DFT results

Task: estimate the AMSET without the carriers' screening of phonons (r2SCAN's bands fitted to HSE06's, with spin-orbit coupling) result for LiSiS2 [#10].
Answer: relative contribution of polar optical phonons to electron scattering in the pure crystal at 600 K 82 %, AMSET peak σS² along the most favourable axis divided by σS² along the least favourable axis at equal n-type doping and 600 K 71.0, AMSET power factor at 600 K and optimal electron doping along the most favourable axis 18.6 μW/(cm K²), electrical conductivity at an electron concentration of 10¹⁹ cm⁻³ and 600 K (AMSET) 19 S/cm and AMSET carrier mobility at an n-type doping level of 10¹⁹ cm⁻³ and T = 600 K 12 cm²/(V s)

Q: What does AMSET without the carriers' screening of phonons (r2SCAN's bands fitted to HSE06's, with spin-orbit coupling) give for Ga2BiS4 [#126]?
A: The relative contribution of polar optical phonons to electron scattering in the pure crystal at 600 K is 95 %, the AMSET peak σS² along the most favourable axis divided by σS² along the least favourable axis at equal n-type doping and 600 K is 1.2, the AMSET power factor at 600 K and optimal electron doping along the most favourable axis is 1.2 μW/(cm K²), the electrical conductivity at an electron concentration of 10¹⁹ cm⁻³ and 600 K (AMSET) is 1 S/cm and the AMSET carrier mobility at an n-type doping level of 10¹⁹ cm⁻³ and T = 600 K is 1 cm²/(V s).

Task: estimate the AMSET without the carriers' screening of phonons (r2SCAN's bands fitted to HSE06's, with spin-orbit coupling) result for gamma-indium(III) selenide [#169].
Answer: relative contribution of polar optical phonons to electron scattering in the pure crystal at 600 K 98 %, AMSET peak σS² along the most favourable axis divided by σS² along the least favourable axis at equal n-type doping and 600 K 1.0, AMSET power factor at 600 K and optimal electron doping along the most favourable axis 4.2 μW/(cm K²), electrical conductivity at an electron concentration of 10¹⁹ cm⁻³ and 600 K (AMSET) 113 S/cm and AMSET carrier mobility at an n-type doping level of 10¹⁹ cm⁻³ and T = 600 K 71 cm²/(V s)

Task: estimate the AMSET without the carriers' screening of phonons (r2SCAN's bands fitted to HSE06's, with spin-orbit coupling) result for Rb2As3 [Fmmm].
Answer: relative contribution of polar optical phonons to electron scattering in the pure crystal at 600 K 95 %, AMSET peak σS² along the most favourable axis divided by σS² along the least favourable axis at equal n-type doping and 600 K 2.0, AMSET power factor at 600 K and optimal electron doping along the most favourable axis 5.5 μW/(cm K²), electrical conductivity at an electron concentration of 10¹⁹ cm⁻³ and 600 K (AMSET) 3 S/cm and AMSET carrier mobility at an n-type doping level of 10¹⁹ cm⁻³ and T = 600 K 2 cm²/(V s)

Task: estimate the AMSET without the carriers' screening of phonons (r2SCAN's bands fitted to HSE06's, with spin-orbit coupling) result for ZnBeSi2P4 [#82].
Answer: relative contribution of polar optical phonons to electron scattering in the pure crystal at 600 K 86 %, AMSET peak σS² along the most favourable axis divided by σS² along the least favourable axis at equal n-type doping and 600 K 1.2, AMSET power factor at 600 K and optimal electron doping along the most favourable axis 63.1 μW/(cm K²), electrical conductivity at an electron concentration of 10¹⁹ cm⁻³ and 600 K (AMSET) 166 S/cm and AMSET carrier mobility at an n-type doping level of 10¹⁹ cm⁻³ and T = 600 K 103 cm²/(V s)

Task: estimate the AMSET without the carriers' screening of phonons (r2SCAN's bands fitted to HSE06's, with spin-orbit coupling) result for PtZnO3 [#148].
Answer: relative contribution of polar optical phonons to electron scattering in the pure crystal at 600 K 90 %, AMSET peak σS² along the most favourable axis divided by σS² along the least favourable axis at equal n-type doping and 600 K 1.3, AMSET power factor at 600 K and optimal electron doping along the most favourable axis 11.2 μW/(cm K²), electrical conductivity at an electron concentration of 10¹⁹ cm⁻³ and 600 K (AMSET) 6 S/cm and AMSET carrier mobility at an n-type doping level of 10¹⁹ cm⁻³ and T = 600 K 4 cm²/(V s)

Q: What does AMSET without the carriers' screening of phonons (r2SCAN's bands fitted to HSE06's, with spin-orbit coupling) give for CaAl2P2 [P63/mmc]?
A: The relative contribution of polar optical phonons to electron scattering in the pure crystal at 600 K is 90 %, the AMSET peak σS² along the most favourable axis divided by σS² along the least favourable axis at equal n-type doping and 600 K is 18.8, the AMSET power factor at 600 K and optimal electron doping along the most favourable axis is 55.9 μW/(cm K²), the electrical conductivity at an electron concentration of 10¹⁹ cm⁻³ and 600 K (AMSET) is 69 S/cm and the AMSET carrier mobility at an n-type doping level of 10¹⁹ cm⁻³ and T = 600 K is 43 cm²/(V s).

Q: What does AMSET without the carriers' screening of phonons (r2SCAN's bands fitted to HSE06's, with spin-orbit coupling) give for Ag2SiS3 [#14]?
A: The relative contribution of polar optical phonons to electron scattering in the pure crystal at 600 K is 98 %, the AMSET peak σS² along the most favourable axis divided by σS² along the least favourable axis at equal n-type doping and 600 K is 1.2, the AMSET power factor at 600 K and optimal electron doping along the most favourable axis is 3.1 μW/(cm K²), the electrical conductivity at an electron concentration of 10¹⁹ cm⁻³ and 600 K (AMSET) is 42 S/cm and the AMSET carrier mobility at an n-type doping level of 10¹⁹ cm⁻³ and T = 600 K is 26 cm²/(V s).

Q: What does AMSET without the carriers' screening of phonons (r2SCAN's bands fitted to HSE06's, with spin-orbit coupling) give for PdLa2Se3 [#62]?
A: The relative contribution of polar optical phonons to electron scattering in the pure crystal at 600 K is 97 %, the AMSET peak σS² along the most favourable axis divided by σS² along the least favourable axis at equal n-type doping and 600 K is 9.1, the AMSET power factor at 600 K and optimal electron doping along the most favourable axis is 10.9 μW/(cm K²), the electrical conductivity at an electron concentration of 10¹⁹ cm⁻³ and 600 K (AMSET) is 12 S/cm and the AMSET carrier mobility at an n-type doping level of 10¹⁹ cm⁻³ and T = 600 K is 7 cm²/(V s).

Q: What does AMSET without the carriers' screening of phonons (r2SCAN's bands fitted to HSE06's, with spin-orbit coupling) give for KCuTe [P63/mmc]?
A: The relative contribution of polar optical phonons to electron scattering in the pure crystal at 600 K is 97 %, the AMSET peak σS² along the most favourable axis divided by σS² along the least favourable axis at equal n-type doping and 600 K is 1.8, the AMSET power factor at 600 K and optimal electron doping along the most favourable axis is 4.5 μW/(cm K²), the electrical conductivity at an electron concentration of 10¹⁹ cm⁻³ and 600 K (AMSET) is 105 S/cm and the AMSET carrier mobility at an n-type doping level of 10¹⁹ cm⁻³ and T = 600 K is 66 cm²/(V s).

Q: What does AMSET without the carriers' screening of phonons (r2SCAN's bands fitted to HSE06's, with spin-orbit coupling) give for Li3Sb (lithium antimonide) [#194]?
A: The relative contribution of polar optical phonons to electron scattering in the pure crystal at 600 K is 98 %, the AMSET peak σS² along the most favourable axis divided by σS² along the least favourable axis at equal n-type doping and 600 K is 1.4, the AMSET power factor at 600 K and optimal electron doping along the most favourable axis is 12.8 μW/(cm K²), the electrical conductivity at an electron concentration of 10¹⁹ cm⁻³ and 600 K (AMSET) is 89 S/cm and the AMSET carrier mobility at an n-type doping level of 10¹⁹ cm⁻³ and T = 600 K is 55 cm²/(V s).

Task: estimate the AMSET without the carriers' screening of phonons (r2SCAN's bands fitted to HSE06's, with spin-orbit coupling) result for RbF·H2O [#62].
Answer: relative contribution of polar optical phonons to electron scattering in the pure crystal at 600 K 98 %, AMSET peak σS² along the most favourable axis divided by σS² along the least favourable axis at equal n-type doping and 600 K 1.1, AMSET power factor at 600 K and optimal electron doping along the most favourable axis 0.9 μW/(cm K²), electrical conductivity at an electron concentration of 10¹⁹ cm⁻³ and 600 K (AMSET) 5 S/cm and AMSET carrier mobility at an n-type doping level of 10¹⁹ cm⁻³ and T = 600 K 3 cm²/(V s)

Task: estimate the AMSET without the carriers' screening of phonons (r2SCAN's bands fitted to HSE06's, with spin-orbit coupling) result for Zn2CaP2 [#164].
Answer: relative contribution of polar optical phonons to electron scattering in the pure crystal at 600 K 91 %, AMSET peak σS² along the most favourable axis divided by σS² along the least favourable axis at equal n-type doping and 600 K 9.8, AMSET power factor at 600 K and optimal electron doping along the most favourable axis 40.7 μW/(cm K²), electrical conductivity at an electron concentration of 10¹⁹ cm⁻³ and 600 K (AMSET) 63 S/cm and AMSET carrier mobility at an n-type doping level of 10¹⁹ cm⁻³ and T = 600 K 39 cm²/(V s)

Q: What does AMSET without the carriers' screening of phonons (r2SCAN's bands fitted to HSE06's, with spin-orbit coupling) give for ordered Mg0.2Cd0.8Se [#82]?
A: The relative contribution of polar optical phonons to electron scattering in the pure crystal at 600 K is 96 %, the AMSET peak σS² along the most favourable axis divided by σS² along the least favourable axis at equal n-type doping and 600 K is 1.0, the AMSET power factor at 600 K and optimal electron doping along the most favourable axis is 3.6 μW/(cm K²), the electrical conductivity at an electron concentration of 10¹⁹ cm⁻³ and 600 K (AMSET) is 137 S/cm and the AMSET carrier mobility at an n-type doping level of 10¹⁹ cm⁻³ and T = 600 K is 86 cm²/(V s).

Q: What does AMSET without the carriers' screening of phonons (r2SCAN's bands fitted to HSE06's, with spin-orbit coupling) give for zincblende cadmium sulfide?
A: The relative contribution of polar optical phonons to electron scattering in the pure crystal at 600 K is 94 %, the AMSET peak σS² along the most favourable axis divided by σS² along the least favourable axis at equal n-type doping and 600 K is 1.0, the AMSET power factor at 600 K and optimal electron doping along the most favourable axis is 3.4 μW/(cm K²), the electrical conductivity at an electron concentration of 10¹⁹ cm⁻³ and 600 K (AMSET) is 104 S/cm and the AMSET carrier mobility at an n-type doping level of 10¹⁹ cm⁻³ and T = 600 K is 65 cm²/(V s).

Q: What does AMSET without the carriers' screening of phonons (r2SCAN's bands fitted to HSE06's, with spin-orbit coupling) give for Mo2SeS3 [P3m1]?
A: The relative contribution of polar optical phonons to electron scattering in the pure crystal at 600 K is 23 %, the AMSET peak σS² along the most favourable axis divided by σS² along the least favourable axis at equal n-type doping and 600 K is 6.0, the AMSET power factor at 600 K and optimal electron doping along the most favourable axis is 61.9 μW/(cm K²), the electrical conductivity at an electron concentration of 10¹⁹ cm⁻³ and 600 K (AMSET) is 131 S/cm and the AMSET carrier mobility at an n-type doping level of 10¹⁹ cm⁻³ and T = 600 K is 81 cm²/(V s).

Q: What does AMSET without the carriers' screening of phonons (r2SCAN's bands fitted to HSE06's, with spin-orbit coupling) give for Sr4Cu2O7 [P21/c]?
A: The relative contribution of polar optical phonons to electron scattering in the pure crystal at 600 K is 98 %, the AMSET peak σS² along the most favourable axis divided by σS² along the least favourable axis at equal n-type doping and 600 K is 2.7, the AMSET power factor at 600 K and optimal electron doping along the most favourable axis is 1.6 μW/(cm K²), the electrical conductivity at an electron concentration of 10¹⁹ cm⁻³ and 600 K (AMSET) is 1 S/cm and the AMSET carrier mobility at an n-type doping level of 10¹⁹ cm⁻³ and T = 600 K is 1 cm²/(V s).

Task: estimate the AMSET without the carriers' screening of phonons (r2SCAN's bands fitted to HSE06's, with spin-orbit coupling) result for LiGe3SbTe5 [#160].
Answer: relative contribution of polar optical phonons to electron scattering in the pure crystal at 600 K 67 %, AMSET peak σS² along the most favourable axis divided by σS² along the least favourable axis at equal n-type doping and 600 K 2.3, AMSET power factor at 600 K and optimal electron doping along the most favourable axis 7.3 μW/(cm K²), electrical conductivity at an electron concentration of 10¹⁹ cm⁻³ and 600 K (AMSET) 84 S/cm and AMSET carrier mobility at an n-type doping level of 10¹⁹ cm⁻³ and T = 600 K 52 cm²/(V s)

Task: estimate the AMSET without the carriers' screening of phonons (r2SCAN's bands fitted to HSE06's, with spin-orbit coupling) result for GaSc3S6 [#146].
Answer: relative contribution of polar optical phonons to electron scattering in the pure crystal at 600 K 97 %, AMSET peak σS² along the most favourable axis divided by σS² along the least favourable axis at equal n-type doping and 600 K 2.6, AMSET power factor at 600 K and optimal electron doping along the most favourable axis 11.9 μW/(cm K²), electrical conductivity at an electron concentration of 10¹⁹ cm⁻³ and 600 K (AMSET) 7 S/cm and AMSET carrier mobility at an n-type doping level of 10¹⁹ cm⁻³ and T = 600 K 5 cm²/(V s)